{"compound": "monoclinic HfO₂", "space_group": "No. 14", "system": "Zr–O defect pair (Zr_Hf–Oᵢ), +1 charge state, S = 1/2, symmetry close to C1", "method": "r²SCAN on HSE06 geometries", "remark": "this charge is never the stable one", "net spin on all the Hf atoms [electrons]": -0.01, "net spin on all the O atoms [electrons]": 1.02, "net spin on all the Zr atoms [electrons]": -0.01}
{"compound": "hydroxylated α-cristobalite SiO₂(101) (single silanols, 4.9 OH/nm²)", "system": "band of the antisymmetric C-H stretch of CH3 bonded to N (the lower in wavenumber of 2 such; 7 modes per cell) at the reacting site before the step O-Mo(NMe2)3* → O-MoH(NMe2)2* + MeN=CH2 (earlier: Mo(NMe2)4 binds at O-H and loses NMe2 as HNMe2), 1.6 nm² supercell", "method": "DFT (PBEsol)", "remark": "such values missed their lab check in r2SCAN+rVV10", "harmonic wavenumber (intensity-weighted mean) [cm-1]": 2951}